Formula & Symmetry & System & Method & Lattice constant a [angstrom] & Unit-cell parameter c [angstrom] & Theoretical density [g/cm³] & Average nearest-neighbor distance [angstrom] \\
\hline
CuPt-ordered InAs0.5Sb0.5 & R3m & - & r2SCAN & 4.480 & 21.98 & 5.558 & 2.697 \\
TaMnCo2 & P4/mmm & spins parallel & PBEsol & 3.669 & 3.553 & 12.28 & 2.554 \\